First-principles data

Task: estimate the transition-state theory on HSE06-D3(BJ)//r²SCAN+rVV10 result for the reaction O-H* + HfCp2Me2 → O-Hf(C5H5)2Me* + CH4 (HfCp2Me2 = bis(cyclopentadienyl)dimethylhafnium) at a full inhibitor layer of trimethoxy(propyl)silane (bound by Si(nPr)(OMe)3 + H* → SiC5H13O2* + CH4O; 2.8 per nm²) on a-SiO₂ with an OH site density of 4.1 sites/nm² (1.45 nm² cell, gas at 10 Pa) (remark: not checked against measurements; from a constrained structure, not a true saddle; one patch of a glass that a learned potential made; the slab has a lower form; with estimated vibrations).
Answer: common logarithm of the forward reaction rate coefficient (per second, from the adsorbed state) at 250 °C -35.2